First-principles data

According to HSE12, As3In5OS2 in Pmm2 has a computed band gap of 1.22 eV.
According to r2SCAN+rVV10, Al2V in Cmmm has a computed band gap of 0.00 eV.
According to HSE06, MgCu in Cmcm has a computed band gap of 0.00 eV.
According to PBE0, AgTeTl in Pnma has a computed band gap of 1.67 eV.
At the PBEsol level, ordered Mg0.2Cd0.8Se in I-4m2 (using the MgCd4S5 cell parameters) shows a computed band gap of 1.10 eV.
At the LDA level, F6InNa2Tl in R3 (sheared by +1.5% between the [0001] and [11-20] axes) shows a computed band gap of 3.78 eV.
According to HSE06, Mg3SSe2 in P3m1 has a computed band gap of 3.74 eV.
At the HSE06 level, Cs2PdSe2 in Immm (using the Cs2PdS2 cell parameters) shows a computed band gap of 1.92 eV.
At the r2SCAN level, Ca3GeO8Sr3 in C2/m (+3% equibiaxial strain in (001)) shows a computed band gap of 2.36 eV.
At the HSE06 level, Pb5Si3 in Cm (using the Sn5Si3 cell parameters) shows a computed band gap of 0.00 eV.
According to PBEsol, GaH5Sr in F-43m has a computed band gap of 2.73 eV.
At the r2SCAN level, Al4FeRu in Cmmm shows a computed band gap of 0.00 eV.
According to PBEsol, FeB2 in Pnma (at 5 GPa) has a computed band gap of 0.44 eV.
According to HSE06+D3, BrIPb in R-3m (at 2 GPa) has a computed band gap of 2.70 eV.
According to HSE06, MnGaSi in I4/mmm has a computed band gap of 0.00 eV.
At the N12-SX level, Mg2HgZn3S6 in P3m1 shows a computed band gap of 2.18 eV.
According to HSE06, AsN6PZn4 in Cm ((010)-plane biaxial strain: +2%, cell clamped out of plane) has a computed band gap of 3.16 eV.
According to LDA+U, GaInN4SnZn in Pm has a computed band gap of 0.00 eV.
At the M05-2X level, Se5S3 in P1 (at 2 GPa) shows a computed band gap of 4.79 eV.
At the WC level, AlMo2Ti in Ama2 shows a computed band gap of 0.00 eV.
At the HSE06 level, S3Se2TeZn6 in P1 shows a computed band gap of 2.56 eV.
At the N12 level, SO2 (sulfur(IV) oxide) in Ima2 (remark: doubtful: it relaxed to a cell whose proportions differ from the given one's by over 8%) shows a computed band gap of 3.50 eV.
At the r2SCAN level, Mg2Zn2SeS3 in C2 shows a computed band gap of 3.12 eV.
At the PBE0 level, orthorhombic SiS2 in Ibam shows a computed band gap of 4.47 eV.